Calculations on CaLa3Ni14 in R3m with r²SCAN yield a D(EF) of 0.71 per eV per atom.